Computed values

Calculations on the gas-phase reaction TiEt3 → TiEt2 + Et with PBE0-D3(BJ) yield a bond strength as the dissociation enthalpy at T = 298 K of 233.9 kJ/mol and an entropy change of the reaction at 298 K and 1 bar of 159 J/(mol K).